| crystal | system | theory | remark | interaction potential at an internuclear distance of 0.25 Å [eV] | interaction potential at an internuclear distance of 0.3 Å [eV] | interaction potential at an internuclear distance of 0.35 Å [eV] | interaction potential at an internuclear distance of 0.4 Å [eV] | interaction potential at an internuclear distance of 0.45 Å [eV] | interaction potential at an internuclear distance of 0.5 Å [eV] |
|---|---|---|---|---|---|---|---|---|---|
| vanadium–zirconium neutral-atom pair in isolation | lowest electronic state found, relative to the separate atoms | scalar-relativistic r2SCAN | not checked against measurements | 9561.3 | 6345.1 | 4278.7 | 2949.5 | 2113.9 | 1554.1 |